Simulation summary

## CaFeIrP2 in I-4m2, neutral P vacancy, 25-atom cell
r2SCAN meta-GGA results
DOS within ~0.4 eV of EF: 0.434 states/eV per atom

## rhombohedral molybdenum disulphide, Rh replacing Mo (RhMo), 1/16 substitution
r²SCAN+D3(BJ) results
substitutional energy: 4.19 eV